DFT results

formula & space group & theory & result & experiment \\
\hline
Sr3Cu2S2F4 & I4/mmm, tetragonal & optB86b-vdW & density 4.84 g/cm³; energy above competing phases 5 meV/atom & - \\
LiZn2BO4 & Pmn2_1, orthorhombic & r²SCAN & density 4.65 g/cm³; cohesive energy 4.85 eV/atom & - \\
CeRuN2H & P4/mmm & r²SCAN & density 8.23 g/cm³; energy above competing phases 191 meV/atom; cohesive energy 5.12 eV/atom; states at Fermi level 0.63 per eV per atom & - \\
ScTi3As2 & I4mm & r²SCAN & density 5.56 g/cm³; states at Fermi level 0.75 per eV per atom & - \\
Ag2TiCl6 & P-31m & r2SCAN+rVV10 & density 3.95 g/cm³; cohesive energy 3.46 eV/atom & - \\
RbLiPb2Te3 & R3m, rhombohedral & r2SCAN+rVV10 & density 6.14 g/cm³; energy above competing phases 30 meV/atom; cohesive energy 3.10 eV/atom & - \\
double perovskite La2MgZrO6 & - & GGA-PBEsol & density 6.21 g/cm³ & - \\
AgHgPS4 & Pc, monoclinic & r²SCAN & density 4.97 g/cm³; energy above competing phases -5 meV/atom; cohesive energy 2.92 eV/atom & - \\
YRh2Zn3 & Cmm2, orthorhombic & GGA-PBEsol & density 8.42 g/cm³; states at Fermi level 0.44 per eV per atom & - \\
InCrS3 & R3c, rhombohedral & r2SCAN+rVV10 & density 4.55 g/cm³; energy above competing phases 49 meV/atom; cohesive energy 3.99 eV/atom & - \\
anti-NiAs-type MoH & - & r²SCAN & density 9.24 g/cm³; energy above competing phases 10 meV/atom; cohesive energy 3.97 eV/atom; states at Fermi level 0.38 per eV per atom & - \\
CsSi4(SeH)3Se7 & P1, triclinic & r2SCAN+rVV10 & density 3.39 g/cm³; cohesive energy 3.50 eV/atom & - \\
Pt3CdAl2 & P6/mmm, hexagonal & r²SCAN & density 11.60 g/cm³; energy above competing phases 125 meV/atom; cohesive energy 5.00 eV/atom; states at Fermi level 0.28 per eV per atom & - \\
Ti2ZnC & R-3m & GGA-PBEsol & density 5.43 g/cm³; states at Fermi level 0.51 per eV per atom & - \\
SnO & Iba2 & optB86b-vdW & density 5.64 g/cm³; energy above competing phases 31 meV/atom & SnO (tetragonal, P4/nmm): density 6.45 g/cm³ (298 K) \\
PtAlGe & Pnma, orthorhombic & GGA-PBEsol & density 9.45 g/cm³; states at Fermi level 0.35 per eV per atom & - \\
NaLi(N3)2 & P3m1, trigonal & r²SCAN & density 1.71 g/cm³; cohesive energy 4.03 eV/atom & - \\
Sr2NbN3 & Cmc2_1, orthorhombic & r²SCAN & density 4.57 g/cm³; energy above competing phases -200 meV/atom; cohesive energy 5.35 eV/atom & - \\
Li3Ca2SbO6 & C2/m, monoclinic & r2SCAN+rVV10 & density 3.86 g/cm³; energy above competing phases 29 meV/atom; cohesive energy 4.87 eV/atom & - \\
KTaO2Cl2 & P4/mmm & r²SCAN & density 4.31 g/cm³; energy above competing phases 67 meV/atom; cohesive energy 5.32 eV/atom & - \\
WBeB & I4_1md, tetragonal & r²SCAN & density 12.20 g/cm³; cohesive energy 6.24 eV/atom; states at Fermi level 0.314 per eV per atom & - \\
RbBeP & P6_3/mmc, hexagonal & r2SCAN+rVV10 & density 3.13 g/cm³; energy above competing phases 77 meV/atom; cohesive energy 3.27 eV/atom & - \\
K2LiCaAg & P4/nmm, tetragonal & r²SCAN & density 1.83 g/cm³; energy above competing phases 56 meV/atom; cohesive energy 1.72 eV/atom; states at Fermi level 0.64 per eV per atom & - \\
PbHgI4 & C2/m, monoclinic & rev-vdW-DF2 & density 6.40 g/cm³; energy above competing phases 32 meV/atom & - \\
Ca4TiN4 & P-1, triclinic & GGA-PBEsol & density 3.18 g/cm³ & - \\
Ta2Ni2H3 & Pmc2_1, orthorhombic & r²SCAN & density 12.36 g/cm³; energy above competing phases 55 meV/atom; cohesive energy 4.77 eV/atom; states at Fermi level 0.37 per eV per atom & - \\
BaAuTl2Bi & Cmcm, orthorhombic & r²SCAN & density 9.86 g/cm³; energy above competing phases 96 meV/atom; cohesive energy 2.85 eV/atom; states at Fermi level 0.48 per eV per atom & - \\
Ta2ReSe6 & Cm, monoclinic & optB88-vdW & density 8.65 g/cm³; states at Fermi level 0.51 per eV per atom & - \\
Bi2ScInO6 & R3, rhombohedral & r²SCAN & density 7.91 g/cm³; energy above competing phases 31 meV/atom; cohesive energy 4.84 eV/atom & - \\
PbPtI6 & C2/c, monoclinic & r2SCAN+rVV10 & density 6.19 g/cm³; energy above competing phases 75 meV/atom; cohesive energy 2.55 eV/atom & - \\
ScRu2Si2 & I4/mmm, tetragonal & r2SCAN+rVV10 & density 6.47 g/cm³; cohesive energy 6.29 eV/atom; states at Fermi level 0.48 per eV per atom & - \\
Th3Cd2C & Pmmm, orthorhombic & r²SCAN & density 10.24 g/cm³; energy above competing phases 34 meV/atom; cohesive energy 4.86 eV/atom; states at Fermi level 0.78 per eV per atom & - \\